crystal & symmetry & case & functional & remark & result \\
\hline
HgP2(0 1 0) & Pna21 & P-terminated, with Hg beneath & r²SCAN & - & energy of filled surface states above the top of the valence band 0.17 eV; lowest empty surface level below the bottom of the conduction band 0.98 eV; direction-averaged surface stress (tensile positive) -0.2 N/m \\
Cu2CdSiSeS3 & Cm & V(S), 2a site, fractional coordinates 0.89, 0, 0.74, growth limit where the defect forms most readily & r2SCAN with HSE06 band edges & - & formation energy for EF in the middle of the band gap 1.70 eV \\
Sr2RhSbO6 & P21/c & Sr(Rh), growth conditions giving the lowest defect formation energy & r2SCAN with HSE06 band edges & further charges may be stable & formation energy (charge 0, Fermi level at VBM) 2.16 eV; formation energy (charge -1, Fermi level at VBM) 2.52 eV \\
barium orthogermanate & P21/c & Cl(O), at (0.3, 0.51, 0.07) on a 4e lattice site & HSE06 & - & (1+/1-) defect level above the top of the valence band 4.17 eV; (1+/1-) defect level below the bottom of the conduction band 1.66 eV \\
ScCrC2(10-10) & P63/mmc & terminated by Cr (out of CrC2), with 2 C (out of CrC2) and 2 Sc beneath & r²SCAN & - & direction-averaged surface stress (tensile positive) 2.3 N/m \\
silicon & - & B(Si)-Zn(Si) associate & HSE06 & - & (0/1-) defect level above the top of the valence band 0.23 eV; (0/1-) defect level below the bottom of the conduction band 0.91 eV; (1-/2-) defect level above the top of the valence band 0.82 eV; (1-/2-) defect level below the bottom of the conduction band 0.33 eV \\
chalcopyrite MgSnAs2 & - & V(Sn) & HSE06 & further charges may be stable & (2+/1+) defect level above the top of the valence band 0.30 eV; (2+/1+) defect level below the bottom of the conduction band 0.99 eV; (1+/0) defect level above the top of the valence band 0.37 eV; (1+/0) defect level below the bottom of the conduction band 0.92 eV \\
strontium metavanadate & C2/m & La(Sr) & r2SCAN with HSE06 band edges & The perfect crystal gains by a distortion that a defect or a carrier set off in another calculation, so it is probably unstable at 0 K, and these numbers are for the undistorted form & (1+/0) defect level above the top of the valence band 2.96 eV; (1+/0) defect level below the bottom of the conduction band 1.03 eV \\
Co3ZnGa2(0 0 1) & P4/mmm & Co-terminated, with Ga beneath and, on the other side, Zn-terminated, with Co beneath & r²SCAN & - & γ_avg 1.91 J/m2; directionally averaged mean tensile surface stress f 3.1 N/m \\
Sc16O15(10-14) & R-3m & Sc8O7-terminated, with Sc8O8 beneath and, on the other side, Sc8O8-terminated, with Sc8O7 beneath & r²SCAN & - & γ_avg 1.11 J/m2; directionally averaged mean tensile surface stress f 3.6 N/m \\
CuB0.375In0.625Se2 & I-42d & randomly substituted solid solution & r²SCAN & - & volume per atom 21.5 Å^3/atom \\
bismuth tantalate(0 0 1) & P-1 & O-terminated, with Bi, O, O, Ta and O beneath, from the bulk band edges & r²SCAN & - & electron affinity (EA) 2.92 eV \\
spinel MnSc2S4 & - & - & r²SCAN & - & shortest Mn–S distance 2.42 Å; shortest Sc–S distance 2.58 Å \\
chromyl fluoride(1 0 0) & P21/c & O-terminated, with O and Cr beneath & r2SCAN+rVV10 & - & cleavage energy Ecl 17.6 meV/Å^2; direction-averaged surface stress (tensile positive) 0.1 N/m \\
InGaZnO4 & P2/m & Al on Zn's site next to Sn on In's site, an ordered alloy & HSE06 & - & E_bind (Al(Zn)^• + Sn(In)^• ⇌ (Al(Zn)-Sn(In))^••, energy cost of separating the pair) -0.32 eV \\
Be2Sn2As3P & C2 & Al on Be's site, in the growth that favours it most & r2SCAN with HSE06 band edges & - & formation energy (charge +1, Fermi level at VBM) -0.19 eV; formation energy (charge 0, Fermi level at VBM) 1.15 eV \\
InAl3Sb4 & P-43m & interstitial Sb & r2SCAN+rVV10 with HSE06 band edges & - & (1+/0) defect level above the top of the valence band 0.78 eV; (1+/0) defect level below the bottom of the conduction band 0.72 eV; (0/1-) defect level above the top of the valence band 0.90 eV; (0/1-) defect level below the bottom of the conduction band 0.60 eV \\
hexagonal ZIS(0001) & P-3m1 & S-terminated, with In beneath & r2SCAN+rVV10 & - & surface energy γ 0.13 J/m2 \\
Sr2DyNbO6 & P21/c & W(Nb) & HSE06 & 4f levels left out & (1+/0) defect level above the top of the valence band 3.91 eV; (1+/0) defect level below the bottom of the conduction band 0.97 eV; (0/1-) defect level above the top of the valence band 4.50 eV; (0/1-) defect level below the bottom of the conduction band 0.37 eV \\
BaNdInO4(1 0 -1) & P21/c & O-terminated, with O and BaInO beneath, from the bulk band edges & r²SCAN & 4f levels left out & electron affinity (EA) 2.15 eV \\
Ag2W2O7 & P-1 & C on O's site, site 2i at 0.3 0.9 0.8 & r2SCAN with HSE06 band edges & further charges may be stable & unpaired-electron count n_unp at a net charge of +2 0.00; unpaired-electron count n_unp at a net charge of +1 1; unpaired-electron count n_unp at a net charge of 0 0.00; unpaired-electron count n_unp at a net charge of -2 0.00 \\
AsS & Pbcn & Br on S's site, site 8d at 0.13 0.12 0.45 & r2SCAN+rVV10 with HSE06 band edges & - & (1+/0) defect level above the top of the valence band 0.92 eV; (1+/0) defect level below the bottom of the conduction band 0.29 eV; (0/1-) defect level above the top of the valence band 1.20 eV; (0/1-) defect level below the bottom of the conduction band 0.01 eV \\
Mg2SeS & R-3m & N on S's site, in the growth that favours it most & r2SCAN with HSE06 band edges & further charges may be stable & formation energy for EF in the middle of the band gap 1.05 eV \\
Dy2ZnS4 & Pnma & S(i) & HSE06 & further charges may be stable; 4f levels left out & (4+/2+) defect level above the top of the valence band 0.27 eV; (4+/2+) defect level below the bottom of the conduction band 3.06 eV; (2+/0) defect level above the top of the valence band 0.49 eV; (2+/0) defect level below the bottom of the conduction band 2.83 eV; (0/2-) defect level above the top of the valence band 2.20 eV; (0/2-) defect level below the bottom of the conduction band 1.12 eV \\
LiNbCl6 & R-3 & Mo on Nb's site & r2SCAN+rVV10 with HSE06 band edges & The perfect crystal gains by a distortion that a defect or a carrier set off in another calculation, so it is probably unstable at 0 K, and these numbers are for the undistorted form & zero-phonon line (ZPL) for hole capture at q = 0 1.60 eV; relaxation energy for hole capture in charge state 0 0.51 eV; average phonon energy ⟨ħω⟩ for hole trapping at a defect of charge 0 35 meV; lower bound on the Huang–Rhys factor S for hole capture in charge state 0 14.7; classical hole capture barrier from the configuration coordinate diagram (initial charge 0) 0.58 eV; PL peak position for radiative hole capture by the 0 charge state 1.09 eV \\
Sc4ZrN5(0 1 1) & Immm & N-terminated, with Zr beneath and, on the other side, Sc-terminated, with N, Sc, N, Sc, N and Sc beneath & r²SCAN & - & γ_avg 2.28 J/m2; directionally averaged mean tensile surface stress f 0.5 N/m \\
β-lithium vanadium oxyphosphate(1 0 1) & - & O-terminated, with a half layer of Li and VO2 beneath, from the bulk band edges & HSE06 & - & ionisation energy 7.09 eV \\
tetragonal silver tantalate(1 0 0) & - & O-terminated, with AgTaO beneath & r²SCAN & - & out-of-plane displacement of outer oxygen atoms (positive away from the slab centre) -0.10 Å \\
Sr6TiO8 & Fm-3m & Al(Ti) & r2SCAN with HSE06 band edges & further charges may be stable & FWHM at room temperature of the luminescence from electron capture by a centre of charge 0 0.67 eV \\
Ca3Ge2As4 & P21/c & Ge vacancy, site 4e at 0.21 0.63 0.03, in the growth that favours it most & r2SCAN with HSE06 band edges & further charges may be stable & formation energy (charge +2, Fermi level at VBM) 0.68 eV; formation energy (charge 0, Fermi level at VBM) 1.43 eV; formation energy (charge -1, Fermi level at VBM) 2.83 eV; formation energy (charge -2, Fermi level at VBM) 3.58 eV; formation energy (charge -3, Fermi level at VBM) 4.06 eV; formation energy (charge -4, Fermi level at VBM) 5.14 eV \\
AgMg2GaSe4(0 0 1) & I-42m & terminated by a half layer of Mg, with 2 Se beneath & r2SCAN+rVV10 & - & calculated forbidden gap width at the crystal surface 1.47 eV \\
Ti6C2O & P42/mnm & dilute Si dopant & r²SCAN & it replaces C; with a chemical potential of -2.22 eV for the replaced atom & enthalpy of solution from the pure element 0.89 eV \\